Computed values

Task: estimate the PET-OMat-S (machine-learned potential) result for Na$_{3}$GaI$_{4}$ (space group I4/mmm, tetragonal) (-1.5% uniaxial strain along [110]).
Answer: energy relative to the unstrained cell 0.464 meV/atom and uniaxial stress, positive in tension -0.281 GPa

Task: estimate the HSE06 hybrid DFT result for Zr$_{2}$Si$_{2}$CGe$_{3}$ (space group Cmm2, orthorhombic).
Answer: calculated band gap 0.00 eV

Task: estimate the SevenNet-l3i5 (machine-learned potential) result for Fe$_{4}$IrAl$_{5}$ (space group P4/mmm, tetragonal).
Answer: formation energy -0.50 eV per atom

Q: What does v2-sregTM give for B2 SrS (at 4.5 GPa)?
A: The electron effective mass is 0.34 electron masses.